DFT results

DFT (LDA) predicts that monoclinic In4BrClI2 [Cm, no. 8] has a theoretical direct band gap of 0.859 eV.
PBEsol+D3(BJ) predicts that gallium antimonide has a theoretical direct band gap of 0.250 eV. As measured, GaSb (F-43m) has a band gap of 0.68 eV (300 K).
DFT (LDA) predicts that rock-salt indium nitride (remark: doubtful: the gap is so narrow that the bands may be crossed or inverted) has a theoretical direct band gap of 0.952 eV. When InN (wurtzite, P63mc) is measured, the band gap is 0.7 eV (298 K, approximate).
HSE06@PBE gives cubic sodium molybdate [Fd-3m, no. 227] (+1% biaxial strain in the (001) plane) a theoretical direct band gap of 6.340 eV. In experiments on unstrained Na2MoO4 (Fd-3m), the optical gap is 4.57 eV (absorption edge from [F(R)hv]^2 plot, UV-Vis diffuse reflectance).
DFT-PBEsol gives Zn7S4Se3 [R3m] a theoretical direct band gap of 1.396 eV.
DFT-HSE06 gives rhombohedral Zn2SnGeO6 [R3, no. 146] a theoretical direct band gap of 3.235 eV.
DFT-HSE06 gives a freestanding sheet of tungsten disulfide (+0.5% biaxial strain in its plane) a theoretical direct band gap of 2.336 eV.
HSE06@PBE predicts that CdAs2O6 [P-31m] has a theoretical direct band gap of 3.934 eV.
GLLB-SC predicts that tetragonal AlZr2NbO8 [I-4, no. 82] (-3% uniaxial strain along [001], other dimensions held) has a theoretical direct band gap of 5.423 eV.
DFT-PBE gives In3Ga3B2N8 [P3m1] (remark: doubtful: the gap is so narrow that the bands may be crossed or inverted) a theoretical direct band gap of 0.055 eV.
DFT-HSE06 predicts that cubic cadmium oxide [F-43m, no. 216] has a theoretical direct band gap of 0.995 eV. Experimentally, CdO (Fm-3m) has a smallest direct gap of 2.29 eV (polycrystal, optical, degenerate n-type, annealed at 1000 C, Burstein-shifted, photocurrent spectroscopy).
HSE06@PBE gives cesium tin(IV) iodide double perovskite (+2% uniaxial strain along [111]) a theoretical direct band gap of 0.992 eV.